First-principles data

DFT-r2SCAN gives the point defect Hᵢ in 2H-aluminum nitride (in the most stable geometry along its diffusion pathway) (remark: not checked against measurements) a relaxation volume (charge state -1, electron reservoir at the VBM) of 3.9 Å3 and a relaxation volume for q = -1, EF at the CBM of -2.8 Å3.
DFT-HSE06 predicts that the N_O–Hᵢ center in ferroelectric orthorhombic hafnium oxide (lowest-energy configuration for each charge state) (remark: not checked against measurements) has an Ω_rel at q = 0 of 2.5 Å3, a slope of the defect formation energy versus biaxial strain in the (001) plane (tensile positive) for charge state 0 of -50 meV/% and a dE_f/dε (uniaxial stress ∥ [100], tensile ε > 0, q = 0) of -16 meV/%.
DFT-HSE06 predicts that the point defect Ruᵢ in 4H-silicon carbide (in the most stable geometry along its diffusion pathway) (remark: a rival form or path lies close; not checked against measurements) has a relaxation volume (charge state +2, electron reservoir at the VBM) of 10.9 Å3 and a relaxation volume for q = +2, EF at the CBM of 11.7 Å3.
DFT-r2SCAN predicts that the point defect Nᵢ in wurtzite gallium nitride (lowest-energy configuration for each charge state) (remark: not checked against measurements) has an Ω_rel at q = 0 of 12.1 Å3, a slope of the defect formation energy versus biaxial strain in the (001) plane (tensile positive) for charge state 0 of -283 meV/%, a lowest slope of formation energy vs. tensile strain among defect orientations, uniaxial stress along [100], charge 0 of -127 meV/% and a strain derivative of the defect formation energy for uniaxial stress along [100] (tensile strain positive), charge state 0, maximum over defect orientations of -32 meV/%.
DFT-HSE06 gives Al on Si's site next to N on Si's site in diamond cubic Si (Fd-3m) (in its lowest form at each charge) a relaxation volume (charge state -1, electron reservoir at the VBM) of -14.4 Å3, a relaxation volume for q = -1, EF at the CBM of -11.5 Å3, a lowest (most negative or least positive) strain derivative of the formation energy among defect orientations, (001) biaxial tension, charge state -1, Fermi level at the valence band maximum of 93 meV/%, a (dE_f/dε_∥)_max over orientations, (001) biaxial strain, tension positive, q = -1, EF = E_VBM of 146 meV/%, a minimum ∂E_form/∂ε over orientations, uniaxial tension along [110] with lateral relaxation, charge state -1, Fermi level at Ev of -12 meV/% and a max ∂E_form/∂ε for [110] uniaxial stress, tension positive, maximum taken over orientations, charge state q = -1, εF = VBM of 116 meV/%.
DFT-r2SCAN predicts that the Al_In–C_O center in cubic indium oxide (lowest-energy configuration for each charge state) (remark: not checked against measurements) has a relaxation volume (charge state +4, electron reservoir at the VBM) of 15.6 Å3, a relaxation volume for q = +4, EF at the CBM of 37.2 Å3, a lowest (most negative or least positive) strain derivative of the formation energy among defect orientations, (001) biaxial tension, charge state +4, Fermi level at the valence band maximum of -233 meV/%, a (dE_f/dε_∥)_max over orientations, (001) biaxial strain, tension positive, q = +4, EF = E_VBM of -38 meV/%, a minimum ∂E_form/∂ε over orientations, uniaxial tension along [110] with lateral relaxation, charge state +4, Fermi level at Ev of -108 meV/% and a max ∂E_form/∂ε for [110] uniaxial stress, tension positive, maximum taken over orientations, charge state q = +4, εF = VBM of 26 meV/%.
DFT-HSE06 predicts that the Si_Al–Hᵢ center in α-alumina (R-3c, rhombohedral) (lowest-energy configuration for each charge state) (remark: the pair may not be bound; not checked against measurements) has a relaxation volume (charge state +2, electron reservoir at the VBM) of 1.4 Å3, a relaxation volume for q = +2, EF at the CBM of 17.8 Å3, a gradient of formation energy against tensile biaxial strain, (001) plane, charge +2, p-type limit (EF at VBM) of 148 meV/%, a minimum ∂E_form/∂ε over orientations, uniaxial tension along [100] with lateral relaxation, charge state +2, Fermi level at Ev of 22 meV/% and a max ∂E_form/∂ε for [100] uniaxial stress, tension positive, maximum taken over orientations, charge state q = +2, εF = VBM of 71 meV/%.
DFT-r2SCAN predicts that C on O's site next to Ti on Ga's site in β-Ga2O3 (C2/m) (in its lowest form at each charge) (remark: not checked against measurements) has a relaxation volume (charge state -1, electron reservoir at the VBM) of 9.7 Å3, a relaxation volume for q = -1, EF at the CBM of 2.5 Å3, a gradient of formation energy against tensile biaxial strain, (001) plane, charge -1, p-type limit (EF at VBM) of -151 meV/% and a linear coefficient of E_f(ε) for uniaxial stress in the [100] direction, ε > 0 in tension, charge state -1, εF at the VBM of -47 meV/%.